Simulation summary

ωB97X-D3(BJ) run on transition state of the gas-phase silylation Sc(Me-amd)3 + SiH4 → Sc(Me-amd)2(SiH3) + HMe-amd, singlet path; HMe-amd: N,N'-dimethylacetamidine, Me-amd: N,N'-dimethylacetamidinate finished: bond-forming H···N distance = 1.28 angstrom, BO_Mayer(H–N) of the forming bond = 0.34